First-principles data

gaseous YCl2(NiPr2)⁺, doublet, cation of: dichloro(diisopropylamido)yttrium by ωB97X-D3(BJ) → distance from the yttrium centre to a ligand chlorine atom 2.408 Å, d(Y–N) 2.308 Å, angle between two Y–Cl bonds 133 °, Cl-Y-N bond angle (min.) 113 °, largest angle subtended at Y by Cl and N 114 °